rev-vdW-DF2 gives Pt(CH2)(CH3)(cod) adsorbed on Pt(111) (cod: 1,5-cyclooctadiene) (remark: an adsorbate's ring lies on the surface, and has nearly left its metal) a nearest-neighbor distance from adsorbate Pt to surface Pt of 2.54 Å, a d_min(C–Pt), adsorbate C to surface Pt of 2.01 Å, a longest platinum-carbon bond length in the adsorbate of 2.12 Å and a longest carbon-carbon bond length in the adsorbate of 1.54 Å.